bare Ta(110), surface Ta atom (bonded to 10 Ta, and to F of the adsorbate; 0.1 Å above the adsorbate-free surface's top heavy atom; one of 2 alike) beside reacted HF (split into F (on Ta) and H (on Ta)), coverage 0.81 per nm² by PBEsol ΔSCF on r2SCAN+rVV10 geometries (remark: its lab check passed, but had no case like this; other products may be lower) => Ta 4f7/2 BE (vs. E_F, one-point calibration to experiment) 22.20 eV, Ta 4f7/2 core-level shift with respect to the substrate line 0.63 eV